CoScSb (P-62m, hexagonal) by r2SCAN => N(E$_F$) 0.18 per eV per atom
AlRhCa$_2$ (R3m, rhombohedral) by r2SCAN+rVV10 => N(E$_F$) 0.61 per eV per atom